Computed values

At the LDA level, an atomically thin sheet of ordered GaSe0.5S0.5 (P3m1, no. 156) (3-layer-thick film) (remark: doubtful) shows an ionization potential of 6.16 eV.
According to revTPSS, a Sn_{In} center in AlInPAs (R3m, no. 160) (1 out of 7) (remark: doubtful: it includes the strain energy of another functional's geometry) has an energy of substitution of 1.04 eV.
According to RPBE, ReSTe (F-43m, no. 216) (remark: doubtful: it includes the strain energy of another functional's geometry) has a ΔHf of -0.27 eV per atom.
At the r²SCAN level, FePtNi (P3m1) shows an average DOS within approximately ±0.4 eV of the Fermi level of 0.799 states/eV per atom, a spin polarization near EF of -60.29 % and a largest local magnetic moment (spin contribution) of 3.054 Bohr magnetons.
According to PBE+D3(BJ), an atomically thin sheet of WNbSe4 (C2/m, no. 12) (1 ML) has a mean nearest-neighbour (NN) spacing of 2.550 Å, a thickness d from the bottommost to the topmost atom of 3.432 Å, a lattice parameter along the a axis of 3.363 Å and a b lattice parameter of 5.822 Å.
According to PBE+D3(BJ), an atomically thin sheet of PtSnS2Se2 (C2/m, no. 12) (1 ML) has an energy of cleavage of 0.36 J/m2.
According to PBE, N substituting for S (site 2 of 5) in CdZn4S5 (R3m) (20% N) has a lattice constant c of 47.56 Å, a ⟨dNN⟩ (dopant site, 4-fold coordination) of 2.345 Å and a lattice volume change on a per-atom basis of -4.883 %.
At the PBEsol+U level, a Vac_{Ti}^{0} center in tetragonal TiZn2O4 (periodic cell with 28 atoms) (remark: doubtful) shows a total spin moment per cell of 4 Bohr magnetons.